First-principles data

Formula	Space group	Method	V/N [Å^3/atom]
cubic Cu₃O₄	No. 227	SevenNet-0 (machine-learned potential)	10.3
cubic HgCdRb₂F₆	No. 225	GGA-PBE	19.0
monoclinic ZnPS₃	No. 12	r2SCAN+D3(BJ)	19.6
ilmenite SnCdO₃	-	MACE-MPA-0 (machine-learned potential)	13.5
monoclinic BiSb₃Se₂Te₄	No. 8	GGA-PBEsol	30.5
tetragonal Nb₃TaGa₄O₁₆	No. 121	r²SCAN	12.1
AuCuSn8	C222	SevenNet-l3i5 (machine-learned potential)	25.5
monoclinic Ca₂SrF₆	No. 12	GGA-PBE	14.9